formula, case, functional, remark, "O 1s BE (vs. E_vac of the adsorbate-free surface, one-point calibration to experiment) [eV]", O 1s binding energy shift relative to the substrate peak [eV], initial-state O 1s chemical shift referenced to the substrate signal [eV], final-state component of the O 1s CLS (referenced to the substrate line) [eV]
non-crystalline SiO₂ carrying 4.1 Si-CH₃ terminations per nm² of surface, "surface O atom (bonded to 2 Si, and to Al of the adsorbate; 1.5 Å below the adsorbate-free surface's top heavy atom) beside intact adsorbed AlMe3, adsorbed at an areal density of 0.69/nm²", r²SCAN ΔSCF on r²SCAN+rVV10 geometries, "its lab check passed, but had no case like this; one small patch, and a learned potential made the glass; at best metastable, as a reacted form is lower", 537.84, 0.51, 0.58, -0.07